gas-phase dissociative ionization e⁻ + HfCp2Br → HfCp2 + Br⁺ + 2 e⁻ by B2GP-PLYP-D3(BJ)//ωB97X-D3(BJ) (remark: not checked against measurements; a ground state's spin is unsure) → thermochemical threshold energy at 0 K 16.58 eV
the reaction TiCpCl3(g) + 4 Al(CH3)3(g) + 13/2 H2(g) → Al3Ti(s) + AlCl3(g) + CpH(g) + 12 CH4(g) by optB88-vdW//rev-vdW-DF2 (remark: this method missed its lab check, putting depositions too far uphill) → electronic reaction energy -7.11 eV, reaction free energy with each gas at 1 bar (200 °C) -6.47 eV, reaction free energy with each gas at 1 bar (300 °C) -6.55 eV, reaction free energy with each gas at 1 bar (400 °C) -6.58 eV